| Crystal | Theory | Remark | Result |
|---|---|---|---|
| CH3CH(CH3)NCHCHNC(CH3)CH3 adsorbed on Al-terminated Ni2Al3(10-11) | r2SCAN+rVV10//rev-vdW-DF2 | the same calculation in rev-vdW-DF2 missed its lab check | formation energy relative to CH4(g), NH3(g) and H2(g) 5.78 eV |
| Ni(CH3N(CH3)CH2CHN(CH3)CH3)Cl2 adsorbed on NiAl(100) terminated by a layer of Al atoms | RPBE//rev-vdW-DF2 | the same calculation in rev-vdW-DF2 missed its lab check; some starts fell apart, so it may be short-lived | formation energy w.r.t. Ni(s) + CH4(g) + NH3(g) + HCl(g) + H2(g) 3.80 eV |